Computed values

polar o-phase (Pca21) HfO2 (010) film with 4 layers of metal ions and vacuum on both sides, polar axis [001], F-substituted surfaces, 2 O per 26 Å² on each face exchanged for 2 F apiece by LDA on r2SCAN+rVV10 geometries (remark: not checked against measurements; it may have no barrier to the lower form; only metastable) -> surface energy (mean of both faces, relative to the crystal and free HF and H2O at 0 K) -0.93 J/m², energy with respect to the bulk monoclinic (P21/c) phase and isolated HF and H2O molecules at 0 K -332.4 meV per cation, ΔE per O → 2 F exchange vs. the bare slab (HF in, H2O out, negative if favorable) -2.501 eV, abs. face-to-face vacuum-level offset 2.11 eV
polar o-phase (Pca21) Hf0.5Zr0.5O2 (110) film with 8 layers of metal ions and vacuum on both sides, polar axis along c, alternating Hf and Zr planes, 5 H2O adsorbed per 37 Å² surface cell on each side by r2SCAN on r2SCAN+rVV10 geometries (remark: the same calculation in r2SCAN+rVV10 missed its lab check) -> surface energy (mean of both faces, relative to the crystal and free H2O at 0 K) -0.91 J/m², [E(slab + n H2O) − E(bare slab) − n E(H2O)]/n -1.209 eV
polar o-phase (Pca21) ZrO2 (011) film with 6 layers of metal ions and vacuum on both sides, polar axis ∥ c, H2O adsorbed on both sides (3 per side per 38 Å² cell), the positive side losing 1 H⁺ per cell to the negative side by LDA on r2SCAN+rVV10 geometries (remark: not checked against measurements) -> surface energy (mean of both faces, relative to the crystal and free H2O at 0 K) -0.44 J/m², formation energy relative to monoclinic P21/c bulk and gas-phase H2O at 0 K -134.8 meV per cation, relative energy of the parent bulk polymorph, referenced to bulk monoclinic P21/c 40.1 meV per cation